Simulation summary

At the PBE+D3(BJ) level, H2CdGeO4 [Pm] (-3% isotropic strain within the (001) plane) shows a harmonic mean of the directional hole effective masses of 1.481 mₑ. According to HSE06, Ca2TiVO6 [P4/mmm] (at a pressure of 6 GPa) (remark: doubtful) has a highest spin magnetic moment among all atomic sites of 0.763 Bohr magnetons. According to PBEsol, AgInSb2 [P-6m2] (remark: doubtful) has a DOS within ~0.2 eV of E_F of 0.493 states/eV per atom. At the PBEsol level, AgCu7O4 [C2/m] shows a cell volume per atom of 13.1 Å³/atom. According to MACE-MPA-0+D3(BJ) (machine-learned potential), Tl2Ga2Se3Te [P3m1] (remark: without LO-TO splitting) has a highest Γ-point phonon frequency of 268 cm⁻¹. According to PBEsol, SrTiO3 [P63/mmc] has a lattice parameter a of 5.549 Å, a unit-cell parameter c of 13.69 Å, a mass density of 5.005 g/cm3, an average nearest-neighbor distance ⟨d_NN⟩ of 2.074 Å, a shortest bond length from Ti to its first coordination sphere of 1.894 Å and a maximum first-shell bond length around titanium of 2.004 Å. When SrTiO3 (cubic, Pm-3m) is measured, the density is 5.1 g/cm³ (298 K). At the LDA level, Cu2GaAlO4 [P-3m1] (remark: doubtful) shows a harmonic mean of the directional hole effective masses of 1.411 mₑ. According to PBE, wurtzite cadmium selenide has a lattice parameter a of 4.387 Å, a unit-cell parameter c of 7.160 Å, a mass density of 5.325 g/cm3, an average nearest-neighbor distance ⟨d_NN⟩ of 2.685 Å, a shortest bond length from Cd to its first coordination sphere of 2.685 Å and a maximum first-shell bond length around cadmium of 2.691 Å. In experiments on it, a = 4.31 Å (hP4) and the density is 5.74 g/cm³ (300 K). According to PBEsol, lithium nitride [P6/mmm] (+1% isotropic strain within the (0001) plane) has an E_strain of 0.715 meV per atom and a direction-averaged in-plane stress σ_ip (positive for tension) of 1.525 GPa. At the PBE+D2 level, ilmenite magnesium titanate (at a pressure of 2.5 GPa) shows a theoretical E_g^dir of 3.692 eV. Measurements on MgTiO3 (geikielite, R-3) at ambient pressure find a band gap of 3.7 eV. At the PET-OMat-S (machine-learned potential) level, Hf2ZrTi2N5 [R3m] (+0.75% isotropic strain within the (0001) plane) shows an E_strain of 1.630 meV per atom and a direction-averaged in-plane stress σ_ip (positive for tension) of 3.158 GPa. According to GW (G₀W₀@PBEsol), titanium orthosilicate [Cmmm] has a theoretical E_g^dir of 2.850 eV. At the PBE level, Cd2SbCl [P3m1] shows a lowest optical phonon frequency at Γ (imaginary shown as negative) of 29.56 cm⁻¹. At the PBEsol level, W4VN5 [I4/m] (at a pressure of 4.5 GPa) (remark: doubtful) shows a DOS within ~0.2 eV of E_F of 0.537 states/eV per atom and a highest spin magnetic moment among all atomic sites of 1.714 Bohr magnetons. At the RPBE level, δ′-niobium nitride [P63/mmc] (remark: doubtful: it includes the strain energy of another functional's geometry) shows an E − E_rocksalt of -24.57 meV per atom. According to PBE0@PBE, W4Se7S [Cm] (-2% isotropic strain within the (001) plane) has a theoretical electronic band gap of 1.78 eV. According to PBE, a sheet of HfSnS2Se2 (-1.5% uniaxial strain in its plane, at right angles to a shortest lattice vector) has an in-plane transverse strain of 0.351 %. At the PBE level, silicon carbide [Pm] shows a minimum pair distance r_min around Si sites of 1.916 Å. At the PBE level, GaPSe4 [I-4] (-3.6% isotropic strain within the (001) plane) shows a harmonic mean of the directional hole effective masses of 0.647 mₑ, an E_strain of 4.087 meV per atom and a direction-averaged in-plane stress σ_ip (positive for tension) of -0.626 GPa. According to PBEsol, GeSc2S4 [I-4m2] has a mass density of 3.469 g/cm3, an average nearest-neighbor distance ⟨d_NN⟩ of 2.534 Å, a lattice parameter a of 5.189 Å, a unit-cell parameter c of 10.34 Å and an average Sc-site bond length (6 nearest neighbors) of 2.571 Å. According to PBEsol, Ga3AlAs3Sb [P3m1] has a cell volume per atom of 24.3 Å³/atom. According to MACE-MPA-0 (machine-learned potential), TaWCrAsP2 [Cm] has a ΔH_f of -0.39 eV/atom. According to PBE, Sr2HfRuO6 [I4/m] has a lattice parameter a of 5.685 Å, a unit-cell parameter c of 8.131 Å, a mass density of 6.960 g/cm3, an average nearest-neighbor distance ⟨d_NN⟩ of 2.138 Å, a shortest bond length from Sr to its first coordination sphere of 2.654 Å and a maximum first-shell bond length around strontium of 3.081 Å. At the PBE level, Al2S3 [R-3] (on the lattice of Cr2S3) shows an average nearest-neighbor distance ⟨d_NN⟩ of 2.357 Å and an average Al-site bond length (6 nearest neighbors) of 2.390 Å.